Simulation summary

compound, symmetry, method, volume [Å³ per atom]
Ca3IrO6, R-3, r2SCAN, 13.8
CdZnSeS, R3m, r2SCAN, 23.9
Rb7Na3Er4(IO3)F21, R3, r2SCAN+rVV10, 17.1
KBaPb2Hf2TiTaS12, P-1, r2SCAN, 23.4